crystal & space group & functional & remark & mixing energy relative to LiMnAsO$_{4}$ and LiFeAsO$_{4}$ in the Pnma structure [meV/atom] \\
\hline
monoclinic Li$_{4}$Mn$_{3}$FeAs$_{4}$O$_{16}$ & No. 6 & WC & not the ground state; doubtful: it includes the strain energy of another functional's geometry & 1.707 \\